Simulation summary

Crystal & Space group & Theory & Result \\
\hline
InSbS$_{2}$ & R$\bar{3}$m, no. 166 & r2SCAN+rVV10 & hyperbolic bandwidth 1.05 eV; average interband contribution to Im(ε) in the 800–2500 nm range 0.73 \\
Sr$_{2}$AuSi$_{2}$ & C2/m, no. 12 & DFT (r2SCAN) & L* 70; color coordinate a* -2; CIELAB yellow-blue coordinate b* 0.00; C* (CIELAB color) 2 \\